1. Si2N2O [Cmc21], vanadium (V, which isn't a vacancy) on Si's site, charge -1, spin 1, about C1 symmetry, nucleus: O with 1 Si at 1.59 Å and 1 V at 1.81 Å, 1.81 Å from the atom with the most spin: HSE isotropic ¹⁷O hyperfine coupling a 4.64 MHz, axial ¹⁷O hyperfine coupling b (A∥ = a + 2b) -0.88 MHz, quadrupole coupling eQVzz/h of ¹⁷O -2.60 MHz, field-gradient asymmetry η 0.17, net spin on the atom (in its Voronoi cell) 0.024 electrons, net s spin on the atom (in its PAW sphere) -0.001 electrons
2. bare (001) face of AlAs with the β-type centered (4×4) reconstruction, reaction As2(g) → As2* (adsorption of a growth species), 1.28 nm² cell: HSE06-D3(BJ)//r²SCAN+rVV10 (remark: not checked against measurements; a bond of the slab itself opens; includes a rearrangement of the surface) adsorption energy (negative if bound) -1.54 eV
3. the reaction Ir(hfac)(CO)2(g) + 7/4 O2(g) → Ir(s) + CF3CHO(g) + 3/2 CF2O(g) + 3/2 CO2(g) + 2 CO(g), hfac: hexafluoroacetylacetonate: RPBE//rev-vdW-DF2 (remark: this method missed its lab check, putting depositions too far uphill) electronic reaction energy -5.57 eV, reaction free energy with each gas at 1 bar (200 °C) -8.29 eV, reaction free energy with each gas at 1 bar (300 °C) -8.81 eV, reaction free energy with each gas at 1 bar (400 °C) -9.33 eV
4. aqueous [WF(OH)3(H2O)2], distorted octahedral, triplet: ωB97M-V/SMD//B3LYP-D4 with no outer waters HOMO energy -7.249 eV, LUMO energy (may be a diffuse state) 0.585 eV, continuum solvation energy -233.1 kJ/mol, dipole moment 18.31 D
5. GaN(0001) with 75% of the surface Ga atoms terminated by NH₂ and 25% by NH₃, after replacement of 8.6 NH₂/nm² with Br, removal of one surface atom as GaBr3(g), 1.05 nm² cell: r²SCAN+rVV10 (remark: not checked against measurements; a rebuilt layer, which a real surface needn't reach; an upper bound; the polar slab has an unscreened field) removal energy (at the easiest site found, with any ligands taken from the surface) 2.13 eV
6. α-Al₂O₃, defect pair of an Y substitutional on Al and an Al vacancy (YAl–VAl), in its lowest form at each charge: r²SCAN (remark: not checked against measurements) lowest principal value of the elastic dipole (positive if it expands the crystal) (charge -3, Fermi level at the valence band top) 20.3 eV, middle principal value of the elastic dipole (positive if it expands the crystal) (charge -3, Fermi level at the valence band top) 32.4 eV, highest principal value of the elastic dipole (positive if it expands the crystal) (charge -3, Fermi level at the valence band top) 43.4 eV
7. wurtzite AlN [P63mc], Ti on Al's site next to Zr on Al's site, charge -1, spin 1/2, about Cs symmetry, nucleus: Al with 4 N at 1.80 to 1.91 Å, 3.19 Å from the atom with the most spin, mean of 2 alike: PBEsol on HSE06 geometries (remark: the ground state is unsure; the isotropic part lacks core polarization) isotropic ²⁷Al hyperfine coupling a 22.0 MHz, axial ²⁷Al hyperfine coupling b (A∥ = a + 2b) 1.45 MHz
8. amorphous Al2O3 on β-Ga2O3(-201), Ga atom (bonded to 5 O at 1.84 to 2.07 Å; 2.3 Å from the defect's centre; 6.9 Å into the β-Ga2O3 from the other interface) at an O vacancy (charge +2; 6.0 Å into the β-Ga2O3 from the interface) in a stack: HSE (remark: one small model of the interface; the glass has partly ordered) intrinsic-atomic-orbital (IAO) charge of Ga (ground state) 1.14 e
9. (110) face of InP with no adsorbed species, recoil ejection of P from the surface, kick 50° from the outward normal at a random open azimuth to the P atom, which has 3 P-In bonds to the surface and lies 0.01 Å below the highest atom, 1.47 nm² cell at 0 K: r²SCAN molecular dynamics (remark: not checked against measurements; it probably has to squeeze past another atom) threshold recoil energy 6.79 eV, ratio of the threshold recoil energy to the frozen-atom removal energy 1.25
10. initially bare TiN(100), then modified (added O: 11.2 per nm²), recoil ejection of O from the surface, kick along the outward normal to the O atom, which has 2 O-Ti bonds to the surface and is outermost, 0.71 nm² cell at 0 K, one trajectory after a recoil of 10.04 eV: r²SCAN molecular dynamics rise of the O (at 67.96 fs) 3.55 Å
11. monoclinic ZrO2 [P21/c], interstitial N, net spin 0 μB at charge +1 and 1 μB at charge 0, in a metastable form at charge +1: DD-r²SCAN + one-dimensional multiphonon theory with HSE06 coupling (remark: a lower electronic state was found; one charge is never the lowest (negative U); one vibration describes it poorly; from an extrapolated curve; other routes probably dominate; such values missed their lab check badly, and real capture can be far faster) direct multiphonon capture cross-section at 300 K (electron capture at charge +1) 6.1e-19 cm²
12. PtAl₂ [Fm-3m, No. 225], Be substitutional on Pt (BePt), rich limits set by the pure elements or spontaneous vacancies, ignoring other compounds: RPBE on r²SCAN geometries (remark: not checked against measurements) solution energy (Pt-rich, Be from bulk Be) 2.67 eV, solution energy (Al-rich, Be from bulk Be) 0.03 eV
13. clean Mo(110) surface, band of the antisymmetric Si-F stretch of F bonded to Mo and Si (one mode per cell) at the reacting site before the step F* + SiF3* → SiF4 (earlier: SiF4 dissociates at its bond to F), 1.1 nm² cell: GGA-PBEsol (remark: not checked against measurements) infrared intensity (per cell, field normal to the surface) 3.4 km/mol
14. the reaction Si3H8* → SiH3SiH2SiH2* + H* on Si-terminated PtSi(011) (axes b < a < c) precovered with 3.8 CH2CHCH2 per nm², 1.58 nm² cell: RPBE//rev-vdW-DF2 (remark: the saddle has no imaginary mode on a rigid slab; it binds differently on the clean surface) energy of the transition state less that on the clean surface, both relative to the gas 1.03 eV
15. bare Cu(100), O atom (in C6H5CoO; bonded to C, and to Cu of the surface) of the adsorbed product of the step CoCp(CO)2 → Co(C5H5)(CO)* + CO*, coverage 0.99 per nm²: PBEsol ΔSCF on r²SCAN+rVV10 geometries (remark: not checked against measurements; the product may have lower forms) core-level O 1s binding-energy shift (relative to O bonded to C in gaseous CoCp(CO)2, after adding the adsorbate-free surface's work function) -2.85 eV
16. As dangling bond (backed by two Ga) with added NH2 near the interface of Al2O3 on As-terminated GaAs(001), 0.7 Å into the GaAs from interface 1, the upper As-terminated (001) face of GaAs against Al2O3: HSE (remark: one site in one model; the passivant also bonds to other atoms) net spin moment (charge state 0) 0.00 μB
17. H-passivated Si(100)-2×1 surface made up of H–Si–Si–H dimers, band of the C-O stretch of O bonded to C and Ir (mixed with the C-C stretch of CH bonded to two C; the higher in wavenumber of 2 such; 2 modes per cell) at the reacting site after the step Si-H* + Ir(acac)3 → Si-Ir(acac)2* + Hacac, 1.2 nm² cell: GGA-PBEsol (remark: the product may have lower forms) harmonic wavenumber (intensity-weighted mean) 1539 cm-1
18. CHCC on the Al/Cu-terminated (101) facet of the θ phase of CuAl₂: rev-vdW-DF2 (remark: the surface itself rearranges) net Bader charge on the adsorbate -2.27 e, work function change on adsorption (one adsorbate per 1.41 nm²) -0.20 eV, highest harmonic wavenumber of the adsorbate 3096 cm-1
19. ordered Hf₀.₅Zr₀.₅O₂ [Pc, No. 7], defect pair of a F substitutional on O and an Y substitutional on Zr (FO–YZr), polar orthorhombic phase, Hf and Zr in alternate (001) planes, charge +1, spin 1/2, on the O site with 1 Hf and 2 Zr at a mean 2.11 Å, about C1 symmetry, nucleus: Hf with 7 O at 2.04 to 2.22 Å, 2.17 Å from the atom with the most spin: DD-PBE0 on HSE06 geometries (remark: a lower, rearranged state exists; the isotropic part lacks core polarization) isotropic ¹⁷⁷Hf hyperfine coupling a -19.5 MHz, axial ¹⁷⁷Hf hyperfine coupling b (A∥ = a + 2b) -0.66 MHz
20. low quartz (SiO₂), defect pair of a Mg substitutional on Si and a P substitutional on Si (MgSi–PSi), net spin 1 μB at charge 0 and 0 μB at charge -1: HISS (remark: this method missed its lab check) transition level above valence band (0/-1) 2.88 eV, transition level below conduction band (0/-1) 6.10 eV
21. WC [P-6m2], Ta migration by the interstitial mechanism: r²SCAN Bader charge of Ta (in the lowest state) 1.76 e, magnetic moment of Ta (in the lowest state) 0 μB, relaxation volume (in the lowest state) 22.0 Å³, shortest Ta-C distance (in the lowest state) 2.21 Å, shortest Ta-W distance (in the lowest state) 2.83 Å
22. WSi₂ [I4/mmm, No. 139], dissolved V, rich limits set by the pure elements or spontaneous vacancies, ignoring other compounds: optB86b-vdW on r²SCAN geometries (remark: the same calculation in r2SCAN missed its lab check; may not be converged with the cell's size; this route is in doubt) equilibrium activation energy of diffusion by W vacancies, from its most stable site (W-rich) 9.44 eV, equilibrium activation energy of diffusion by W vacancies, from its most stable site (Si-rich) 8.52 eV
23. the gas-phase protolysis Sn(CH3)3I + HI → Sn(CH3)2I2 + CH4: r²SCAN-D4//ωB97X-D3(BJ) reaction enthalpy at 298 K -133.6 kJ/mol
24. amorphous indium gallium zinc oxide with an atomic ratio of In:Ga:Zn = 3:1:1, O atom (bonded to 1 In, 1 Ga and 2 Zn; 3.56 Å from the defect) at interstitial H (charge -1; as H on metal; nearest metals Zn at 1.6 Å, In at 2.3 Å, In at 2.6 Å, Zn at 3.7 Å and Ga at 3.7 Å): r²SCAN (remark: such values missed their lab check; a learned potential made the glass; usually not the lowest form at this charge; includes a lasting rearrangement of the glass) quadrupole coupling C_Q of ¹⁷O -2.90 MHz, field-gradient asymmetry η 0.59
25. reaction Pt(CH₃)₂(CO)₂* + O* → Pt(CH₂)(CH₃)(CO)₂* + OH* on the Pt(111) surface: RPBE//rev-vdW-DF2 activation barrier from the separately adsorbed reactants 1.77 eV
26. Ru(acac)2(CO)2 adsorbed on Ru(10-15) precovered with 1.2 acac per nm², 1.69 nm² cell, acac: acetylacetonate: rev-vdW-DF2 longest Ru-C bond length within the adsorbate 1.93 Å
27. In₂O₃:Br (Ia-3, [Br] = 4.8×10²⁰ cm⁻³, 1.04% of O sites), periodic array of neutral dopants, at the undoped r2SCAN lattice, no spin-orbit coupling: r²SCAN (remark: not checked against measurements) dopant scattering potential for electrons (rms matrix element times cell volume, between states 0.54 Å⁻¹ apart and 0.99 eV from the band edge) 25 eV Å³
28. C on As's site in free-standing monolayer arsenene (buckled honeycomb): HSE (remark: a charge is only barely stable; such values missed their lab check) transition level above valence band (+1/0) 0.13 eV, transition level below conduction band (+1/0) 2.15 eV, transition level relative to the vacuum level (+1/0) -5.73 eV
29. CoSi₂(110) slab with one In atom substituted at the Si site 3.8 Å below its Co/Si-terminated surface: r²SCAN+rVV10 on rescaled rev-vdW-DF2 geometries (remark: the same calculation in rev-vdW-DF2 missed its lab check on pure metals) substitution energy (In taken from gaseous InH3 minus 3/2 H2, Si returned to solid Si) 0.00 eV
30. pre-reaction complex of the gas-phase protolysis TaI₅ + PH₃ → Ta(PH₂)I₄ + HI, singlet: r²SCAN-D4//ωB97X-D3(BJ) (remark: not checked against measurements) enthalpy at 298 K relative to the separated reactants -64.5 kJ/mol
31. reaction AlH(Me-amd)* → AlH* + Me-amd* on Al-terminated Ni2Al3(10-11), Me-amd: N,N'-dimethylacetamidinate: harmonic transition-state theory on r²SCAN+rVV10//rev-vdW-DF2 (remark: the same calculation in rev-vdW-DF2 missed its lab check on barriers) log10 of the forward rate constant in s⁻¹ (200 °C) 5.3, log10 of the forward rate constant in s⁻¹ (300 °C) 6.9, log10 of the forward rate constant in s⁻¹ (400 °C) 8.0, log10 of the backward rate constant in s⁻¹ (300 °C, per site at unit coverages) 4.1
32. cleavage of Ti(CH₃)Cl₃* into Ti(CH₂)Cl₃* + H* on a C54-type TiSi₂(111) slab terminated by Si and pre-covered by 17.6 H per nm², 1.36 nm² cell: r²SCAN+rVV10//rev-vdW-DF2 (remark: the same calculation in rev-vdW-DF2 missed its lab check on clean surfaces' barriers; the layer has a lower arrangement that the search missed; the surface itself rearranges; the layer rearranges into a higher form than its reference, and a lower one may exist; the search may have missed a lower arrangement of the layer; may include a further rebuilding of the surface) energy of the transition state relative to the gas-phase reactant 0.73 eV